First-principles data

According to r2SCAN+rVV10, NpBr$_{6}$Cl [C2/m, #12] has an avg. Bader charge (Np) of 2.17 e, an avg. Bader charge (Br) of -0.26 e and an avg. Bader charge (Cl) of -0.63 e.